Q: What does GGA-PBEsol give for the band of the bend of OH bonded to Si (the highest in wavenumber of 3 such; one mode per cell) at the reacting site before the step O-H* + Si(nPr)(OMe)3 → O-Si(nPr)(OMe)2* + MeOH on amorphous SiO2 with 4.1 OH per nm² (1.5 nm² cell) (remark: not checked against measurements; one small patch, and a learned potential made the glass; rough, from few k-points)?
A: The in-plane IR intensity per cell (x + y) is 290 km/mol.

Q: What does rev-vdW-DF2 give for the band of the rock of SiH3 bonded to Ge (4 modes per cell) at the reacting site after the step Si2H6(g) → SiH3* + SiH3* (at two bonded surface atoms (bare Ge and bare Ge)) on otherwise H-covered Si(110) (1.3 nm² cell) (remark: not checked against measurements; the product may have lower forms)?
A: The out-of-plane IR intensity per cell is 2.1 km/mol.